Calculations on CoZn₃ (space group No. 139) with derived from the RPA on formation and cohesion (on r2SCAN's orbitals) yield an energy of formation of the compound per atom of zinc at the RPA level of 0.01 eV.